When VCrCl4 (C2/c, #15) is calculated with r²SCAN+U+rVV10, the energy above competing phases is 61 meV/atom.

When NiPa2SbP (P6_3/mmc, #194) is calculated with r²SCAN, the energy above competing phases is 56 meV/atom and the states at Fermi level is 0.15 per eV per atom.

We ran HSE06 on CaYO2(NO2) (Cmm2) and found that its energy above competing phases is 134 meV/atom.

We ran r²SCAN on BiPt2La2 (P4/mbm, #127) and found that its energy above competing phases is 36 meV/atom and its states at Fermi level is 0.52 per eV per atom.